Computed values

At the HSE06 on r2SCAN+rVV10 geometries level, an α-phase In2Se3 monolayer (at +2% biaxial strain, uniform polarization reversal at fixed lattice) (remark: not checked against measurements; not at this method's own saddle) shows a switching barrier of 119.89 meV per 5-atom cell.

According to r2SCAN+rVV10, a 2D Ga2Se3 monolayer of the α-In2Se3 structure type (at -4% biaxial strain, uniform polarization reversal at fixed lattice) (remark: not checked against measurements) has a switching barrier of 102.79 meV per 5-atom cell.

According to HSE06 on r2SCAN+rVV10 geometries, a 2D Ga2S3 monolayer of the α-In2Se3 structure type (at +1% biaxial strain, uniform polarization reversal at fixed lattice) (remark: not checked against measurements; not at this method's own saddle) has a switching barrier of 55.21 meV per 5-atom cell.

At the r2SCAN+rVV10 level, a 2D In2S3 monolayer of the α-In2Se3 structure type (uniform polarization reversal at fixed lattice) (remark: not checked against measurements) shows a switching barrier of 24.60 meV per 5-atom cell.